{"formula": "Zr4BiSbAs2", "sg": "No. 187", "xc": "DFT (r2SCAN)", "elastic constant (C11) [GPa]": 162, "elastic constant (C12) [GPa]": 73.5, "elastic constant (C13) [GPa]": 85.6, "elastic constant (C33) [GPa]": 179, "elastic constant (C44) [GPa]": 102}
{"formula": "ScHfAs2", "sg": "I41/amd", "xc": "DFT (r2SCAN)", "shear modulus [GPa]": 71.2, "Young's modulus [GPa]": 176, "Poisson ratio": 0.24, "density [g/cm³]": 7.76, "hydrostatic bulk modulus [GPa]": 113, "universal anisotropy index": 0.87}
{"formula": "TiTaAu", "sg": "No. 129", "xc": "DFT (r2SCAN)", "colour CIELAB (L*)": 80, "colour CIELAB (a*)": -1, "colour CIELAB (b*)": 2, "colour CIELAB (C*)": 2}
{"formula": "La4Ir2Pd", "sg": "No. 12", "xc": "DFT (r2SCAN)", "interband ε2 (0.5 eV)": 31, "interband ε2 (0.75 eV)": 26, "interband ε2 (1 eV)": 28, "interband ε2 (1.25 eV)": 24, "interband ε2 (1.5 eV)": 19, "interband ε2 (2 eV)": 12}
{"formula": "Pd3Cu2Ag3", "sg": "No. 71", "xc": "DFT (r2SCAN)", "nearest neighbours (Pd–Cu) [Å]": 2.59, "nearest neighbours (Cu–Ag) [Å]": 2.64, "nearest neighbours (Pd–Ag) [Å]": 2.81}
{"formula": "Hf6BAs2", "sg": "P-62m", "xc": "DFT (r2SCAN)", "interband ε2 (0.5 eV)": 36, "interband ε2 (0.75 eV)": 29, "interband ε2 (1 eV)": 22, "interband ε2 (1.25 eV)": 24, "interband ε2 (1.5 eV)": 29, "interband ε2 (2 eV)": 27}
{"formula": "Cu2NiTi3(PO4)6", "sg": "No. 1", "xc": "hybrid DFT (HSE06)", "calculated band gap [eV]": 2.40}
{"formula": "Gd2Ir2Cu", "sg": "No. 71", "xc": "DFT (r2SCAN)", "calculated band gap [eV]": 0.00}